Calculated properties

| Formula | Space group | Case | Functional | Result |
|---|---|---|---|---|
| K2US4 | I4/mmm | - | r2SCAN with independent particles and HSE06's gap, where absorption reaches 1 per μm | E(α = 1 μm⁻¹) 1.45 eV |
| fluorite-type PtAl2 | Fm-3m | (331) surface | r2SCAN | work function Φ 4.45 eV |
| monoclinic Ge2SiAs3 | C2/m | carriers: holes | HSE06 | hole mass m_h along the lowest-mass direction with the HSE06 hybrid functional 0.21 m₀; largest principal hole effective mass (HSE06) 6.57 m₀; assured hole DOS mass m_dh calculated with the HSE06 hybrid functional 1.79 m₀; HSE06 hole complexity factor 7.1; assured hole Fermi surface complexity factor (HSE06) 7.1; minimum vertical separation between the two highest valence bands near the VBM (HSE06) 0.36 eV |
| CuReO4 | I-4 | - | r2SCAN+U | G-modulus 2 GPa; elastic modulus (E) 5 GPa |